r2SCAN+rVV10 run on hexagonal antiperovskite Ba3SbN finished: F_vib including zero-point energy at 50 K = 22 meV per atom, F_vib including zero-point energy at 100 K = 14 meV per atom, F_vib including zero-point energy at 200 K = -16 meV per atom, F_vib including zero-point energy at 298 K = -57 meV per atom, F_vib including zero-point energy at 600 K = -226 meV per atom, F_vib including zero-point energy at 1000 K = -510 meV per atom
r2SCAN+rVV10 run on chromium oxide CrO3 (Ama2, orthorhombic) finished: F_vib including zero-point energy at 50 K = 80 meV per atom, F_vib including zero-point energy at 100 K = 77 meV per atom, F_vib including zero-point energy at 200 K = 64 meV per atom, F_vib including zero-point energy at 298 K = 44 meV per atom, F_vib including zero-point energy at 600 K = -50 meV per atom, F_vib including zero-point energy at 1000 K = -227 meV per atom
r2SCAN run on Li4WO5 (P-1) finished: F_vib including zero-point energy at 50 K = 72 meV per atom, F_vib including zero-point energy at 100 K = 72 meV per atom, F_vib including zero-point energy at 200 K = 65 meV per atom, F_vib including zero-point energy at 298 K = 52 meV per atom, F_vib including zero-point energy at 600 K = -24 meV per atom, F_vib including zero-point energy at 1000 K = -180 meV per atom
r2SCAN run on ScNaAs2O7 (C2, monoclinic) finished: F_vib including zero-point energy at 50 K = 73 meV per atom, F_vib including zero-point energy at 100 K = 71 meV per atom, F_vib including zero-point energy at 200 K = 61 meV per atom, F_vib including zero-point energy at 298 K = 44 meV per atom, F_vib including zero-point energy at 600 K = -44 meV per atom, F_vib including zero-point energy at 1000 K = -214 meV per atom
r2SCAN+U run on SrLaCoO4 (Cmcm) finished: F_vib including zero-point energy at 50 K = 57 meV per atom, F_vib including zero-point energy at 100 K = 55 meV per atom, F_vib including zero-point energy at 200 K = 45 meV per atom, F_vib including zero-point energy at 298 K = 26 meV per atom, F_vib including zero-point energy at 600 K = -68 meV per atom, F_vib including zero-point energy at 1000 K = -251 meV per atom
r2SCAN+rVV10 run on KAs4O6Br (P6/mmm, hexagonal) finished: F_vib including zero-point energy at 50 K = 58 meV per atom, F_vib including zero-point energy at 100 K = 54 meV per atom, F_vib including zero-point energy at 200 K = 38 meV per atom, F_vib including zero-point energy at 298 K = 15 meV per atom, F_vib including zero-point energy at 600 K = -96 meV per atom, F_vib including zero-point energy at 1000 K = -297 meV per atom
r2SCAN run on matlockite-type SrClF finished: F_vib including zero-point energy at 50 K = 33 meV per atom, F_vib including zero-point energy at 100 K = 30 meV per atom, F_vib including zero-point energy at 200 K = 13 meV per atom, F_vib including zero-point energy at 298 K = -15 meV per atom, F_vib including zero-point energy at 600 K = -143 meV per atom, F_vib including zero-point energy at 1000 K = -372 meV per atom
r2SCAN run on Li8SiO6 (P63cm, hexagonal) finished: F_vib including zero-point energy at 50 K = 86 meV per atom, F_vib including zero-point energy at 100 K = 85 meV per atom, F_vib including zero-point energy at 200 K = 81 meV per atom, F_vib including zero-point energy at 298 K = 71 meV per atom, F_vib including zero-point energy at 600 K = 9 meV per atom, F_vib including zero-point energy at 1000 K = -127 meV per atom
r2SCAN run on InPO4 (I41/amd, tetragonal) finished: F_vib including zero-point energy at 50 K = 88 meV per atom, F_vib including zero-point energy at 100 K = 87 meV per atom, F_vib including zero-point energy at 200 K = 79 meV per atom, F_vib including zero-point energy at 298 K = 65 meV per atom, F_vib including zero-point energy at 600 K = -9 meV per atom, F_vib including zero-point energy at 1000 K = -160 meV per atom
r2SCAN+rVV10 run on CsDyZnSe3 (Cmcm) finished: F_vib including zero-point energy at 50 K = 21 meV per atom, F_vib including zero-point energy at 100 K = 15 meV per atom, F_vib including zero-point energy at 200 K = -12 meV per atom, F_vib including zero-point energy at 298 K = -51 meV per atom, F_vib including zero-point energy at 600 K = -213 meV per atom, F_vib including zero-point energy at 1000 K = -488 meV per atom
r2SCAN run on magnesium chromium selenide MgCr5Se8 (F-43m, cubic) finished: F_vib including zero-point energy at 50 K = 32 meV per atom, F_vib including zero-point energy at 100 K = 28 meV per atom, F_vib including zero-point energy at 200 K = 10 meV per atom, F_vib including zero-point energy at 298 K = -20 meV per atom, F_vib including zero-point energy at 600 K = -152 meV per atom, F_vib including zero-point energy at 1000 K = -387 meV per atom
r2SCAN run on CuY3GeS7 (P63, hexagonal) finished: F_vib including zero-point energy at 50 K = 39 meV per atom, F_vib including zero-point energy at 100 K = 36 meV per atom, F_vib including zero-point energy at 200 K = 20 meV per atom, F_vib including zero-point energy at 298 K = -6 meV per atom, F_vib including zero-point energy at 600 K = -126 meV per atom, F_vib including zero-point energy at 1000 K = -344 meV per atom